Si27C18O45H54 supercell representing low-k OSG (SiCOH) with 2 terminal methyls per 3 Si, reaction Si-O + HBr → Si-Br + H-O of one molecule with one Si-O bond, before reaction, molecule next to a 1.61 Å scissile bond chosen as representative, where the attacked silicon has 4 O ligands and the leaving oxygen binds 2 Si at 145° to the bond by r2SCAN+rVV10 (remark: the glass is a bond-switching model) -> d(Si–O) between the attacked and leaving atoms 1.61 Å, r(Si_attacked–Br_molecule) 4.43 Å, interatomic distance between the reacting molecule's Br and the migrating H 1.45 Å, separation between the departing oxygen and the hydrogen being transferred 4.26 Å
amorphous SiOCN with 11% H (modelled as Si40O40N18C10H14), reaction Si-O + H2 → Si-H + H-O of one molecule with one Si-O bond, at one 1.63 Å bond picked as typical, with the attacked Si bonded to 2 O, 1 N and 1 C, and the leaving O to 2 Si at an angle of 126° to the bond, with the molecule beside it, before it reacts by r2SCAN+rVV10 (remark: the glass is a bond-switching model) -> d(Si–O) between the attacked and leaving atoms 1.63 Å, distance from the molecule-derived attacking H to the attacked Si site 4.03 Å, distance between the attacking H of the molecule and the transferred H 0.75 Å, separation between the departing oxygen and the hydrogen being transferred 3.43 Å
organosilicate glass (SiCOH) with 25% of its bridges as Si-CH2-Si (Si32C16O48H32 model), reaction Si-O + H2O → Si-OH + H-O of one molecule with one Si-O bond, at the TS for cleavage of one typical Si–O bond (length 1.63 Å, Si–O–Si angle 144°, Si center bound to 4 O, departing O to 2 Si) by r2SCAN+rVV10 (remark: the glass is a bond-switching model) -> d(Si–O) between the attacked and leaving atoms 1.96 Å, r(Si_attacked–O_molecule) 1.77 Å, interatomic distance between the reacting molecule's O and the migrating H 1.53 Å, separation between the departing oxygen and the hydrogen being transferred 1.01 Å
phosphosilicate glass with one P to eight Si (modelled as Si32P4O74), reaction Si-O + HF → Si-F + H-O of one molecule with one Si-O bond, at one 1.62 Å bond picked for a low transition state, with the attacked Si bonded to 4 O, and the leaving O to 2 Si at an angle of 132° to the bond, in the product by r2SCAN+rVV10 (remark: the glass is a bond-switching model) -> d(Si–O) between the attacked and leaving atoms 2.70 Å, r(Si_attacked–F_molecule) 1.59 Å, interatomic distance between the reacting molecule's F and the migrating H 2.17 Å, separation between the departing oxygen and the hydrogen being transferred 0.97 Å
organosilica glass (SiCOH) with equimolar CH3 and Si (model composition Si22C22O33H66), reaction Si-O + NH3 → Si-NH2 + H-O of one molecule with one Si-O bond, reactant complex, for one Si–O bond (1.63 Å, Si–O–Si angle 140°) chosen for a low-lying TS, with 3 O and 1 C around the attacked Si and 2 Si around the leaving O by r2SCAN+rVV10 (remark: the glass is a bond-switching model; other bonds change too) -> d(Si–O) between the attacked and leaving atoms 1.63 Å, r(Si_attacked–N_molecule) 3.43 Å, interatomic distance between the reacting molecule's N and the migrating H 1.02 Å, separation between the departing oxygen and the hydrogen being transferred 3.15 Å
SiO2 glass, reaction Si-O + HBr → Si-Br + H-O of one molecule with one Si-O bond, before reaction, molecule next to a 1.6 Å scissile bond chosen as representative, where the attacked silicon has 4 O ligands and the leaving oxygen binds 2 Si at 165° to the bond by r2SCAN+rVV10 (remark: a learned potential made the glass) -> d(Si–O) between the attacked and leaving atoms 1.60 Å, r(Si_attacked–Br_molecule) 4.34 Å, interatomic distance between the reacting molecule's Br and the migrating H 1.44 Å, separation between the departing oxygen and the hydrogen being transferred 3.09 Å
organosilicate glass (SiCOH) with one methyl group to three Si (modelled as Si30C10O55H30), reaction Si-O + NH3 → Si-NH2 + H-O of one molecule with one Si-O bond, at one 1.63 Å bond picked for a low transition state, with the attacked Si bonded to 4 O, and the leaving O to 2 Si at an angle of 126° to the bond, with the molecule beside it, before it reacts by r2SCAN+rVV10 (remark: the glass is a bond-switching model) -> d(Si–O) between the attacked and leaving atoms 1.63 Å, r(Si_attacked–N_molecule) 5.19 Å, interatomic distance between the reacting molecule's N and the migrating H 1.02 Å, separation between the departing oxygen and the hydrogen being transferred 4.60 Å
amorphous SiOC (9 at.% C, no H, modeled as Si42C10O64), reaction Si-O + HCl → Si-Cl + H-O of one molecule with one Si-O bond, reactant complex, for one Si–O bond (1.7 Å, Si–O–Si angle 125°) chosen for a low-lying TS, with 3 O and 1 C around the attacked Si and 2 Si around the leaving O by r2SCAN+rVV10 (remark: the glass is a bond-switching model) -> d(Si–O) between the attacked and leaving atoms 1.69 Å, r(Si_attacked–Cl_molecule) 3.99 Å, interatomic distance between the reacting molecule's Cl and the migrating H 1.29 Å, separation between the departing oxygen and the hydrogen being transferred 3.83 Å
a-SiO_x with x = 1.5 (simulation cell: Si44O66), reaction Si-O + H2O → Si-OH + H-O of one molecule with one Si-O bond, at one 1.64 Å bond picked for a low transition state, with the attacked Si bonded to 3 O and 1 Si, and the leaving O to 2 Si at an angle of 141° to the bond, in the product by r2SCAN+rVV10 (remark: the glass is a bond-switching model) -> d(Si–O) between the attacked and leaving atoms 2.65 Å, r(Si_attacked–O_molecule) 1.66 Å, interatomic distance between the reacting molecule's O and the migrating H 1.65 Å, separation between the departing oxygen and the hydrogen being transferred 0.98 Å
Si28B6P4O75 glass (a borophosphosilicate with Si, B and P in the atomic proportions 14:3:2), reaction Si-O + NH3 → Si-NH2 + H-O of one molecule with one Si-O bond, at one 1.66 Å bond picked for a low transition state, with the attacked Si bonded to 4 O, and the leaving O to 1 P and 1 Si at an angle of 123° to the bond, in the product by r2SCAN+rVV10 (remark: the glass is a bond-switching model; other bonds change too) -> d(Si–O) between the attacked and leaving atoms 3.03 Å, r(Si_attacked–N_molecule) 1.68 Å, interatomic distance between the reacting molecule's N and the migrating H 3.57 Å, separation between the departing oxygen and the hydrogen being transferred 1.00 Å
Si2N2O glass, reaction Si-O + H2 → Si-H + H-O of one molecule with one Si-O bond, reactant complex, for one Si–O bond (1.64 Å, Si–O–Si angle 115°) chosen for a low-lying TS, with 1 O and 3 N around the attacked Si and 2 Si around the leaving O by r2SCAN+rVV10 (remark: a learned potential made the glass) -> d(Si–O) between the attacked and leaving atoms 1.64 Å, distance from the molecule-derived attacking H to the attacked Si site 2.84 Å, distance between the attacking H of the molecule and the transferred H 0.75 Å, separation between the departing oxygen and the hydrogen being transferred 2.69 Å
fluorosilicate glass (SiOF) with 7% F (modelled as Si36F8O68), reaction Si-O + H2 → Si-H + H-O of one molecule with one Si-O bond, at one 1.62 Å bond picked as typical, with the attacked Si bonded to 4 O, and the leaving O to 2 Si at an angle of 128° to the bond, with the molecule beside it, before it reacts by r2SCAN+rVV10 (remark: the glass is a bond-switching model) -> d(Si–O) between the attacked and leaving atoms 1.62 Å, distance from the molecule-derived attacking H to the attacked Si site 4.31 Å, distance between the attacking H of the molecule and the transferred H 0.75 Å, separation between the departing oxygen and the hydrogen being transferred 3.32 Å
amorphous SiO2 with one OH group to six Si (modelled as Si36O75H6), reaction Si-OH + NH3 → Si-NH2 + H2O of one molecule with one Si-OH bond, at one 1.61 Å bond picked as typical, with the attacked Si bonded to 4 O, and the leaving O to 1 H and 1 Si at an angle of 125° to the bond, with the molecule beside it, before it reacts by r2SCAN+rVV10 (remark: the glass is a bond-switching model) -> d(Si–O) between the attacked and leaving atoms 1.66 Å, r(Si_attacked–N_molecule) 2.09 Å, interatomic distance between the reacting molecule's N and the migrating H 1.02 Å, separation between the departing oxygen and the hydrogen being transferred 2.55 Å
Al2SiO5 glass, reaction Si-O + NH3 → Si-NH2 + H-O of one molecule with one Si-O bond, at one 1.57 Å bond picked for a low transition state, with the attacked Si bonded to 4 O, and the leaving O to 1 Si and 1 Al at an angle of 147° to the bond, in the product by r2SCAN+rVV10 (remark: a learned potential made the glass; other bonds change too; the attacked bond doesn't fully break) -> d(Si–O) between the attacked and leaving atoms 1.71 Å, r(Si_attacked–N_molecule) 1.95 Å, interatomic distance between the reacting molecule's N and the migrating H 2.73 Å, separation between the departing oxygen and the hydrogen being transferred 1.01 Å
La2Si2O7 glass, reaction Si-O + H2O → Si-OH + H-O of one molecule with one Si-O bond, at one 1.61 Å bond picked for a low transition state, with the attacked Si bonded to 4 O, and the leaving O to 1 Si and 2 La at angles of 115° and 144° to the bond, in the product by r2SCAN+rVV10 (remark: a learned potential made the glass; other bonds change too; the attacked bond doesn't fully break) -> d(Si–O) between the attacked and leaving atoms 1.77 Å, r(Si_attacked–O_molecule) 1.83 Å, interatomic distance between the reacting molecule's O and the migrating H 2.19 Å, separation between the departing oxygen and the hydrogen being transferred 0.98 Å
CaMgSi2O6 glass, reaction Si-O + H2O → Si-OH + H-O of one molecule with one Si-O bond, at one 1.59 Å bond picked as typical, with the attacked Si bonded to 4 O, and the leaving O to 1 Si and 2 Ca at angles of 129° and 130° to the bond, with the molecule beside it, before it reacts by r2SCAN+rVV10 (remark: a learned potential made the glass; other bonds change too) -> d(Si–O) between the attacked and leaving atoms 1.58 Å, r(Si_attacked–O_molecule) 4.11 Å, interatomic distance between the reacting molecule's O and the migrating H 1.00 Å, separation between the departing oxygen and the hydrogen being transferred 4.13 Å
Si4O5N2 glass, reaction Si-O + H2O → Si-OH + H-O of one molecule with one Si-O bond, at one 1.67 Å bond picked for a low product, with the attacked Si bonded to 3 O and 1 N, and the leaving O to 2 Si at an angle of 91° to the bond, with the molecule beside it, before it reacts by r2SCAN+rVV10 (remark: a learned potential made the glass) -> d(Si–O) between the attacked and leaving atoms 1.68 Å, r(Si_attacked–O_molecule) 3.92 Å, interatomic distance between the reacting molecule's O and the migrating H 0.97 Å, separation between the departing oxygen and the hydrogen being transferred 5.21 Å
MgSiO3 glass, reaction Si-O + H2O → Si-OH + H-O of one molecule with one Si-O bond, at one 1.61 Å bond picked as typical, with the attacked Si bonded to 4 O, and the leaving O to 1 Si and 3 Mg at angles of 82°, 99° and 113° to the bond, with the molecule beside it, before it reacts by r2SCAN+rVV10 (remark: a learned potential made the glass; other bonds change too) -> d(Si–O) between the attacked and leaving atoms 1.61 Å, r(Si_attacked–O_molecule) 2.82 Å, interatomic distance between the reacting molecule's O and the migrating H 0.98 Å, separation between the departing oxygen and the hydrogen being transferred 3.79 Å
Y2Si2O7 glass, reaction Si-O + H2O → Si-OH + H-O of one molecule with one Si-O bond, at one 1.66 Å bond picked as typical, with the attacked Si bonded to 4 O, and the leaving O to 1 Si and 2 Y at angles of 99° and 126° to the bond, in the product by r2SCAN+rVV10 (remark: a learned potential made the glass; other bonds change too) -> d(Si–O) between the attacked and leaving atoms 3.20 Å, r(Si_attacked–O_molecule) 1.68 Å, interatomic distance between the reacting molecule's O and the migrating H 2.86 Å, separation between the departing oxygen and the hydrogen being transferred 0.99 Å
amorphous Zn2SiO4, reaction Si-O + HF → Si-F + H-O of one molecule with one Si-O bond, at one 1.64 Å bond picked for a low transition state, with the attacked Si bonded to 4 O, and the leaving O to 1 Si and 2 Zn at angles of 108° and 125° to the bond, in the product by r2SCAN+rVV10 (remark: a learned potential made the glass; other bonds change too) -> d(Si–O) between the attacked and leaving atoms 2.52 Å, r(Si_attacked–F_molecule) 1.64 Å, interatomic distance between the reacting molecule's F and the migrating H 2.41 Å, separation between the departing oxygen and the hydrogen being transferred 0.98 Å